Computed values

gaseous TaCl(NH2), name: amidochlorotantalum by PBE0-D3(BJ)//ωB97X-D3(BJ) (remark: not checked against measurements; a ground state's spin is unsure) => IE_v 7.23 eV, adiabatic ionization potential 7.01 eV, vertical electron affinity (VEA) 0.74 eV, electron affinity (adiabatic) 0.82 eV, vertical detachment energy of the anion 0.99 eV
m-HfO₂, (Hᵢ–Hᵢ) defect complex, charge -1, spin 1/2, about Ci symmetry, nucleus: O with 4 Hf at 2.13 to 2.28 Å, 2.73 Å from the atom with the most spin, mean of 2 alike by HSE (remark: this charge is never the stable one) => ¹⁷O isotropic hyperfine coupling constant -4.20 MHz, ¹⁷O axial hyperfine parameter b with A∥ = a + 2b -2.64 MHz, e²qQ/h for ¹⁷O 0.71 MHz, EFG asymmetry parameter η 0.84, net spin within the atom's Voronoi cell 0.023 electrons, spin-up minus spin-down p occupation in the atom's PAW sphere 0.009 electrons
the reaction SiH2Cl* → SiH2* + Cl* on Mo(321) by RPBE//rev-vdW-DF2 (remark: further bonds break past the saddle) => activation energy from the adsorbed reactant 0.29 eV
tetragonal GeO₂, point defect Mnᵢ, in the lowest form on its migration path by r²SCAN (remark: the supercell may bias an open shell's anisotropy; not checked against measurements) => P_min (q = +3, EF at VBM), lowest principal value of the elastic dipole tensor Pij (P > 0 for expansion) 14.4 eV, intermediate principal value of the elastic dipole tensor (positive = expansive) for charge state +3, Fermi level at the VBM 27.6 eV, maximum eigenvalue of the elastic dipole tensor Pij for q = +3 and EF = E_VBM (positive = expansive) 37.7 eV